{"compound": "electron-induced loss of a singly charged chlorine cation from gas-phase MoCl4I leaving neutral MoCl3I and 2 free electrons", "method": "CCSD(T)//ωB97X-D3(BJ)", "remark": "not checked against measurements; some of this molecule's thresholds have a large triples correction", "Eth (thermochemical, 0 K) [eV]": 14.80}
{"compound": "a single Cu adatom on Cu(100) under 3% of biaxial tension", "method": "transition-state theory on r²SCAN+rVV10", "remark": "not checked against measurements; the prefactor is assumed, and may be tenfold off", "kex per path, adatom ↔ surface atom (T = 25 °C) [s⁻¹]": 120, "kex per path, adatom ↔ surface atom (T = 100 °C) [s⁻¹]": 15000, "kex per path, adatom ↔ surface atom (T = 250 °C) [s⁻¹]": 4e+06, "kex per path, adatom ↔ surface atom (T = 400 °C) [s⁻¹]": 8.6e+07}
{"compound": "clean W(110)", "system": "reaction Et2S → C4H9S* + H* (by C-H scission; Et2S = diethyl sulfide), slab cell with a surface area of 1.13 nm²", "method": "rev-vdW-DF2//r²SCAN+rVV10", "remark": "not checked against measurements", "ΔE, separated reactants → adsorbed products, annealed surface [eV]": -2.73}
{"compound": "c-silicon", "system": "Bi(Si)–C(Si) center, +1 charge state, C_3v configuration", "method": "PBEsol at r²SCAN's lattice", "average distance between the defect C and its 3 neighbouring Si atoms in a supercell of 64 lattice sites sampled at a single k-point [angstrom]": 1.979}
{"compound": "SrTiO3 with the perovskite structure", "system": "(111) film clamped to the lattice of CaRuO3, space group P-1, pseudocubic axes a ≤ b ≤ c, single domain at 0 K and fixed strain", "method": "GGA-PBEsol", "remark": "the same calculation in r2SCAN+rVV10 missed its lab check; omits the quantum motion that keeps real SrTiO3 non-polar", "relative permittivity normal to the film between −1 and +1 MV/cm": 247, "change in out-of-plane polarization from 0 to 1 MV/cm [μC cm⁻²]": 21.75, "energy density ∫E dP on charging to 1 MV/cm along the surface normal [J/cm³]": 7.36}
{"compound": "gaseous BiMe3", "system": "name: trimethylbismuth", "method": "binary-encounter-Bethe (BEB) theory on Hartree-Fock orbitals with an ωB97M-V threshold", "remark": "not checked against measurements", "peak value of the total electron ionisation cross-section Q_ion [Å²]": 14.1, "electron energy at which the ionization cross section peaks [eV]": 64}
{"compound": "gas-phase dissociation InMe2(OSiH3) → InMe2 + SiH3O", "method": "PBE0-D3(BJ)//ωB97X-D3(BJ)", "remark": "not checked against measurements", "BDE(0 K) [eV]": 4.11}
{"compound": "Ge-Ge bond cleavage in GeH(GeH3)(OH)-GeH3 (a cluster model of germanium) by OH⁻ in aqueous solution", "system": "3 additional explicit water molecules, 1 M etchant, direct pathway without an adduct, not the lowest path found", "method": "r²SCAN-D4/SMD//B3LYP-D4", "remark": "this method missed its lab check; ωB97M-V's barriers for Ge and SiGe are far above those from measured etch rates", "ΔG‡ at 25 °C (maximum rise in G from the reactants or any prior minimum) [kJ/mol]": 72.6}
{"compound": "methylated a-SiO2 slab modeling SiOCH, bearing 2.8 Si-CH3 groups and 1.4 OH groups per nm²", "system": "reaction O-H* + IMe → O* and (IMe·H)* (IMe = 1,3-dimethylimidazol-2-ylidene), surface cell area 1.45 nm², p = 10 Pa", "method": "transition-state theory on r²SCAN+rVV10", "remark": "this method missed its lab check on sticking probabilities; one patch of a glass that a learned potential made; the slab may have a lower form", "log10 of the reverse rate constant in s⁻¹ at 250 °C": 12.9, "log10 of the site-normalised forward rate (s⁻¹) at 250 °C, reverse step neglected": 4.4}
{"compound": "zirconium-doped HfO2 in the polar Pca2_1 phase, Zr on 25% of cation sites", "system": "unstressed, disorder represented by a single Hf24Zr8O64 quasirandom cell", "method": "r²SCAN+rVV10", "εr^S (static, mean)": 21.9, "εa at fixed strain (static, long axis)": 19.4, "εb at fixed strain (static)": 23.8, "static dielectric constant along the polar c axis at fixed strain": 22.5}
{"compound": "amorphous InGaZnO4 with a low mass density of 5.53 g cm⁻³", "system": "Ga atom (bonded to 4 O; 3.13 Å from the defect) at interstitial H (charge -1; as a hydroxyl; nearest metals In at 2.6 Å, In at 2.7 Å, In at 2.9 Å, Ga at 3.1 Å and In at 3.3 Å)", "method": "LAK on r²SCAN geometries", "remark": "such values missed their lab check; a learned potential made the glass; metals trap two of the electrons, and in HSE06 such forms are almost never as stable as charge +1", "gallium-71 quadrupolar coupling C_Q [MHz]": 15.8}
{"compound": "4-layer stack of GaS in AbbA BccB CaaC AbbA stacking", "system": "anion positions in capital letters, lowest atomic plane first", "method": "HSE06 on r²SCAN+rVV10 geometries", "remark": "not checked against measurements", "share of the CBM partial charge density in layer 1 from the bottom [%]": 14, "share of the CBM partial charge density in layer 2 from the bottom [%]": 38, "share of the CBM partial charge density in layer 3 from the bottom [%]": 36, "share of the CBM partial charge density in layer 4 from the bottom [%]": 13}
{"compound": "4H-SiC (P63mc) with Sb on 1.56% of the C sites (7.6×10²⁰ cm⁻³)", "system": "periodic array of neutral dopants, site beside 4 Si (hexagonal), at the undoped r2SCAN lattice, site symmetry 3m, no spin-orbit coupling", "method": "HSE06 on r²SCAN geometries", "remark": "not checked against measurements; another form is close in energy, and other methods may prefer it", "n/ND": 1}
{"compound": "zinc-blende AlP", "space_group": "F-43m", "system": "Zr on Al's site, charge +1, no free-carrier scattering, 1e20 defects/cm³", "method": "r²SCAN + T-matrix and Boltzmann transport", "remark": "this method missed its lab check on dopants that give free carriers; the defect's scattering is probably a little low", "κph at T = 200 K [W m-1 K-1]": 59.7, "κph at T = 400 K [W m-1 K-1]": 35.0, "κph at T = 600 K [W m-1 K-1]": 25.2}
{"compound": "Cl impurity in a Σ7 [-111](321) symmetric tilt boundary of BCC Mo", "system": "interstitial, 2.69 solute atoms/nm²", "method": "r²SCAN", "closest Cl-Mo approach [angstrom]": 2.36, "Bader charge on the chlorine solute [e]": -0.93, "additional expansion perpendicular to the boundary plane vs. the clean boundary [angstrom]": 0.37}
{"compound": "Pd (palladium)", "space_group": "Fm-3m", "system": "oxygen interstitial migration, p(O2) = 1 bar, dilute-solution approximation, compound formation neglected", "method": "r²SCAN + harmonic transition-state theory", "remark": "this method missed its lab check on diffusivities; run without spin, though r2SCAN would give the crystal moments", "base-10 logarithm of the permeability in atoms per meter per second at 100 °C": 0.1, "base-10 logarithm of the permeability in atoms per meter per second at 400 °C": 8.1, "base-10 logarithm of the permeability in atoms per meter per second at 800 °C": 11.9}